La<sub>4</sub>Ni<sub>3</sub>Au [Pmm2]
functional: r²SCAN
C11: 81.6 GPa
C12: 47.2 GPa
C13: 54.9 GPa
C22: 83.1 GPa
C23: 56.2 GPa
C33: 73.2 GPa

Ca<sub>4</sub>Pd<sub>2</sub>Ag<sub>3</sub> [P-3m1]
functional: r²SCAN
C11: 85.8 GPa
C12: 47.2 GPa
C13: 32.8 GPa
C33: 56.2 GPa
C44: 18.0 GPa
C14: 1.3 GPa

K<sub>2</sub>ScP<sub>2</sub>S<sub>7</sub> [P-1]
functional: r2SCAN+rVV10
C11: 57.5 GPa
C12: 15.9 GPa
C13: 12.6 GPa
C22: 40.2 GPa
C23: 10.4 GPa
C33: 53.4 GPa

Ag<sub>2</sub>BeSnSe<sub>4</sub> [I-4]
functional: r2SCAN+rVV10
C11: 78.3 GPa
C12: 53.1 GPa
C13: 51.2 GPa
C33: 66.2 GPa
C44: 16.8 GPa
C66: 27.0 GPa

Y<sub>2</sub>Cu<sub>3</sub> [Cmcm]
functional: r²SCAN
C44: 18.1 GPa
C55: 20.3 GPa
C66: 13.8 GPa

pentavanadium octasulfide (V<sub>5</sub>S<sub>8</sub>) [C2/m]
functional: r²SCAN
C44: 62.0 GPa
C55: 47.2 GPa
C66: 46.7 GPa
C15: 2.5 GPa
C25: -10.3 GPa
C35: 8.2 GPa

Ca4ScAg5 [P4/mmm]
functional: r²SCAN
C11: 67.5 GPa
C12: 38.7 GPa
C13: 33.9 GPa
C33: 70.8 GPa
C44: 18.7 GPa
C66: 25.0 GPa

C14H10Br2Cu2N4 [C2/c]
functional: r2SCAN+rVV10
C44: 7.4 GPa
C55: 7.6 GPa
C66: 4.1 GPa
C15: -4.2 GPa
C25: -2.2 GPa
C35: -11.2 GPa

C2H4N8O2Zn [C2/c]
functional: r2SCAN+rVV10
C46: 11.3 GPa

Ru<sub>2</sub>SnP [Pmmn]
functional: r²SCAN
C44: 67.2 GPa
C55: 73.8 GPa
C66: 112 GPa

Ba3Te4O11 [P-1]
functional: r²SCAN
C24: -0.3 GPa
C25: -2.0 GPa
C26: -5.8 GPa
C34: -0.2 GPa
C35: 6.0 GPa
C36: 1.1 GPa

Fe5Co3 [Pmmm]
functional: r²SCAN
C44: 82.1 GPa
C55: 146 GPa
C66: 151 GPa

Mg4SiS6 [Cc]
functional: r²SCAN
C46: 0.8 GPa

ordered Mg<sub>0.5</sub>Zn<sub>2.5</sub>Pt [Immm]
functional: r²SCAN
remark: elastically unstable
C11: 170 GPa
C12: 68.2 GPa
C13: 92.4 GPa
C22: 209 GPa
C23: 28.8 GPa
C33: 175 GPa

Sr<sub>5</sub>In<sub>2</sub>Bi<sub>6</sub> [Pbam]
functional: r2SCAN+rVV10
C44: 21.8 GPa
C55: 21.8 GPa
C66: 21.6 GPa

CeNiC<sub>2</sub> [Amm2]
functional: r²SCAN
C44: 116 GPa
C55: 80.5 GPa
C66: 74.0 GPa

ZnGa4Al4 [I4/mmm]
functional: r²SCAN
C11: 89.3 GPa
C12: 62.5 GPa
C13: 68.4 GPa
C33: 93.5 GPa
C44: 17.1 GPa
C66: 15.9 GPa

MnRhIrGa [F-43m]
functional: r²SCAN
C11: 286 GPa
C12: 184 GPa
C44: 127 GPa

La<sub>2</sub>Ir<sub>3</sub>Ge<sub>5</sub> [Ibam]
functional: r²SCAN
C11: 235 GPa
C12: 102 GPa
C13: 107 GPa
C22: 237 GPa
C23: 94.9 GPa
C33: 194 GPa

Y<sub>4</sub>SiTe<sub>2</sub>Se [P2/m]
functional: r2SCAN+rVV10
C11: 125 GPa
C12: 34.9 GPa
C13: 49.3 GPa
C22: 128 GPa
C23: 50.8 GPa
C33: 114 GPa

SnP2S6 [R3]
functional: r2SCAN+rVV10
C15: 2.5 GPa

Sc<sub>12</sub>HfAl<sub>3</sub> [P4/mmm]
functional: r²SCAN
C11: 96.8 GPa
C12: 47.9 GPa
C13: 47.5 GPa
C33: 102 GPa
C44: 58.3 GPa
C66: 56.1 GPa

Ca2YHfSb4 [P2/m]
functional: r2SCAN+rVV10
C44: 43.3 GPa
C55: 41.9 GPa
C66: 30.2 GPa
C15: -19.4 GPa
C25: 20.4 GPa
C35: -0.8 GPa

Er2Cu2O5 [Pna21]
functional: r²SCAN
C44: 52.7 GPa
C55: 75.9 GPa
C66: 35.8 GPa